Calculated properties

## Np1 S6 Sr2 Zr1 (P2$_1$/c, no. 14)
r²SCAN+rVV10 results
E$_f$: -2.1 eV/atom